Simulation summary

1. NaCrSe₂, (11-20)-oriented film, about 8 Å thick (on the ordered crystal's own axes), with Ag for the outermost Na: HSE06 hybrid DFT magnetic moment 0.8 Bohr magnetons per atom
2. tetragonal Ge₂TeS in #123: RPBE mixing energy relative to GeS and GeTe in the Fm-3m structure 95.67 meV atom⁻¹
3. monoclinic WMoTe₄ in #8, 2D form, 2 layers: PBE+D3(BJ) average nearest-neighbor distance ⟨dNN⟩ 2.720 Å, out-of-plane distance between the outermost atoms 10.52 Å, average interlayer distance d 6.884 Å
4. TaV2Mn3Sn2 in Amm2: DFT (PBE) (remark: doubtful: it includes the strain energy of another functional's geometry) formation energy per atom 0.1 eV per atom
5. monoclinic ScAlInN₃ in #9: MACE-MPA-0 (machine-learned potential) modulus of rigidity (Hill average) 53.32 GPa, polycrystalline Young's modulus (Hill) 140.5 GPa, maximum phonon frequency at Γ (simulation cell) 627.1 1/cm, mixing energy relative to ScIn₂N₃ and ScAl₂N₃ in the Cc structure 23.49 meV atom⁻¹, VRH Poisson's ratio 0.317, longitudinal sound velocity vl (polycrystalline) 6.525 km/s
6. rhombohedral SrCaSTe (11-20) surface in #160, 4.4 Å film: DFT (PBE) ionization potential (IP) 4.8 eV
7. defect stannite zinc gallium sulfide (101) surface, 4.6 Å film: HSE06+D4 ionization potential (IP) 7.1 eV
8. bromellite (beryllium monoxide), point defect Li_Be, under +2.4% of biaxial strain in the (0001) plane, 6.25% Li: revPBE+D3(BJ) net μ_spin per cell 0.913 μB, largest local magnetic moment (spin contribution) 0.229 μB
9. rhombohedral Hf₂Ti₃CN₄ in #160, neutral point defect N_C, 40-atom cell: DFT (PBEsol) average outward displacement of the defect's nearest neighbors 0.008 Å, largest host-atom relaxation distance 0.020 Å
10. monoclinic GeSiN₂O (100) surface in #4, 9.6 Å film: SevenNet-l3i5 (machine-learned potential) surface energy per unit area 1.7 J/m2
11. orthorhombic Li₂SbNbO₆ in #38: DFT (PBEsol) formation energy per atom -1.9 eV per atom
12. nickel disilicide, (111)-oriented film, about 12 Å thick, with V for the outermost Si: DFT (PBE) magnetic moment 0.2 Bohr magnetons per atom
13. rhombohedral NaMoSO (11-20) surface in #160, 7.6 Å film: optB86b-vdW (remark: doubtful: the cells may differ in a second way, such as a distortion that only some of them made, so their differences needn't come from the stated change) density of states within about 0.2 eV of the Fermi energy 0.378 states/eV per atom
14. tetragonal NbNO (110) surface in #109, 4.2 Å film: HSE06@PBE ionization potential (IP) 6.5 eV
15. AlB2-type zirconium boride in #191: optB88-vdW density of states within about 0.4 eV of the Fermi energy 0.097 states/eV per atom
16. orthorhombic Fe₃CoB₂ (110) surface in #42, 3.5 Å film: DFT-LDA E_vac − EF 4.8 eV
17. trigonal HfWC in #156: DFT (PBEsol) bulk modulus B0 251 GPa
18. InLiO in P4/mmm: DFT (PBEsol) lattice parameter a 2.982 Å, cell parameter along the c axis 4.447 Å
19. trigonal Ga₄Te₃S in #156, point defect Pb_Ga (site 1 of 4), under -2% of biaxial strain in the (0001) plane, 1 in 16: DFT-LDA (remark: doubtful) net μ_spin per cell 0.000 μB, largest local magnetic moment (spin contribution) 0.000 μB
20. trigonal CaZn₂As₂ (10-11) surface in #164, 6.4 Å film: DFT (PBE) theoretical VBM–CBM gap 0.9 eV
21. trigonal Pt₂Ni (0001) surface in #164, 12.9 Å film: DFT (PBEsol) surface energy per unit area 1.4 J/m2
22. trigonal In₃Al₃P₂Sb₄ in #156, neutral point defect V_In (next to 3 P and 1 Sb), 36-atom cell: DFT (PBE) (remark: doubtful) net μ_spin per cell 0.348 μB, largest local magnetic moment (spin contribution) 0.030 μB
23. monoclinic Lu₃In₂N₅ in #12, neutral point defect V_N (site 1 of 3), 30-atom cell, from the pure elements: PET-OMAD-S (machine-learned potential) defect formation energy 1.6 eV
24. rhombohedral SnGe (11-20) surface in #166, 4.3 Å film, hydrogen-capped: DFT (PBE) CBM depth below vacuum 3.2 eV
25. trigonal Mg₃Cd₃S₃Te₂Se in #157: DFT (PBE) D_calc 4.063 g/cm³, average nearest-neighbor distance ⟨dNN⟩ 2.559 Å, lattice parameter a 7.514 Å, cell parameter along the c axis 7.024 Å, mean separation ⟨d⟩ between tellurium and its 4 closest neighbors 2.785 Å, mean separation ⟨d⟩ between selenium and its 4 closest neighbors 2.597 Å
26. zincblende cadmium monoxide (110) surface, 7.2 Å film: DFT (PBEsol) average nearest-neighbor distance ⟨dNN⟩ 2.127 Å, geometric slab thickness excluding atomic radii 5.450 Å, minimum nearest-neighbour distance 2.080 Å
27. monoclinic Mg₂Hg₂SeTe₃ in #6: DFT (PBEsol) bulk modulus B0 40 GPa
28. PtNiGe in Pmmn: PET-OMat-S (machine-learned potential) formation energy per atom -0.3 eV per atom
29. θ-tantalum(III) nitride in #187: rev-vdW-DF2 density of states within about 0.2 eV of the Fermi energy 0.035 states/eV per atom
30. triclinic SnSi₇Ge₈ in #1, neutral point defect V_Si (site 1 of 7), 32-atom cell: DFT (PBE) average outward displacement of the defect's nearest neighbors -0.283 Å, largest host-atom relaxation distance 0.485 Å
31. monoclinic Ti₃GaAl₂ (001) surface in #10, 6.9 Å film: DFT-LDA density of states within about 0.2 eV of the Fermi energy 1.311 states/eV per atom
32. InGaAlAs3 in P3m1: PBE0 theoretical largest gap near EF 1.711 eV, theoretical electronic gap between occupied and empty levels 1.711 eV